crystal & symmetry & case & theory & remark & result \\
\hline
the V adatom on Si/V-terminated C40 VSi2(0001) & - & ideal cut & GGA-PBEsol & the same calculation in r2SCAN missed its lab check on pure metals' adatoms; its lowest form is V on Si's site plus Si adatom; a lower path may exist; uses lower magnetic states in which it wasn't relaxed; this ideal face wouldn't be stable in equilibrium; the path runs obliquely to this direction & migration barrier counted from the lowest metastable state on its path (along the faster of two perpendicular surface axes) 1.60 eV; saddle-point energy relative to the unreconstructed defect (along the faster of two perpendicular surface axes) 0.71 eV \\
the W adatom on Si-terminated W5Si3-type W5Si3(101) & - & top atoms shifted to the lowest form found in the cut's own cell & GGA-PBEsol & the same calculation in r2SCAN missed its lab check on pure metals' adatoms; its lowest form is W on Si's site plus Si adatom; a lower path may exist & ΔE$_{mig}$ (⊥ [$\bar{1}$$\bar{1}$1], relative to lowest metastable state on path) 1.90 eV \\
Hf vacancy on Si-terminated C49 HfSi2(021) & - & non-reconstructed surface & RPBE & the same calculation in r2SCAN missed its lab check on pure metals' adatoms; its lowest form is Si vacancy plus Hf vacancy plus Si adatom; a lower path may exist; a lower form of the defect may exist; another, rearranged cut of this plane is lower; this ideal face wouldn't be stable in equilibrium & ΔE$_{mig}$ (⊥ [100], relative to lowest metastable state on path) 3.11 eV; energy of the saddle point for diffusion perpendicular to [100] with respect to the unreconstructed defect 2.96 eV \\
Al5 W1 & No. 182 & complex of one Al atom on an W site and one W vacancy & GGA-PBEsol & the same calculation in r2SCAN missed its lab check on diffusion in compounds; its lowest form is Al vacancy plus 2 × Al on W's site & E$_m$ (∥ c) from the lowest metastable minimum on the path 4.23 eV \\
Cu3Al & Pmmn & Al vacancy, with the a axis shorter than b & GGA-PBEsol & the same calculation in r2SCAN missed its lab check on diffusion in compounds; its lowest form is Cu vacancy plus Cu on Al's site & diffusion barrier along [010] with the lowest metastable state along the pathway as the energy zero 1.11 eV; saddle-point energy relative to the unreconstructed defect, along b 0.92 eV; c-axis migration barrier 4.53 eV; E$_a$ of diffusion along [001], formation energy included, stoichiometric material at 300 °C 5.93 eV; E$_m$ (∥ c) from the lowest metastable minimum on the path 4.28 eV \\
Al5 Mo1 & No. 167 & molybdenum interstitial & GGA-PBEsol & the same calculation in r2SCAN missed its lab check on diffusion in compounds; its lowest form is Mo on Al's site plus Al interstitial; a lower path may exist & E$_m$ (∥ c) from the lowest metastable minimum on the path 0.74 eV; saddle-point energy relative to the unreconstructed defect, along c 0.32 eV \\